Simulation summary

DFT-r2SCAN gives Li2Al2Si4O11(OH)2·H2O in P1 a linear pressure coefficient of E$_{g}$ of 105 meV/GPa, a calculated band gap volume deformation potential of -5.12 eV, a calculated direct band gap deformation potential ∂E$_{g}$,dir/∂ln V of -5.12 eV and a bulk modulus (K) of 48.6 GPa.
DFT-r2SCAN gives ThNbN3 in Cmcm a linear pressure coefficient of E$_{g}$ of -8.0 meV/GPa, a calculated band gap volume deformation potential of 1.36 eV, a calculated direct band gap deformation potential ∂E$_{g}$,dir/∂ln V of 1.40 eV and a bulk modulus (K) of 170 GPa.
r2SCAN+U predicts that triclinic AgFeV$_{2}$O$_{7}$ in P$\bar{1}$ has a linear pressure coefficient of E$_{g}$ of -16.8 meV/GPa, a calculated band gap volume deformation potential of 1.46 eV, a calculated direct band gap deformation potential ∂E$_{g}$,dir/∂ln V of 1.51 eV, a logarithmic volume derivative of the magnetic moment of 0.04 and a bulk modulus (K) of 87.1 GPa.
r2SCAN+U+rVV10 gives orthorhombic CrI$_{2}$ a linear pressure coefficient of E$_{g}$ of -139 meV/GPa, a calculated band gap volume deformation potential of 2.13 eV, a calculated direct band gap deformation potential ∂E$_{g}$,dir/∂ln V of 1.72 eV, a logarithmic volume derivative of the magnetic moment of 0.09 and a bulk modulus (K) of 15.3 GPa.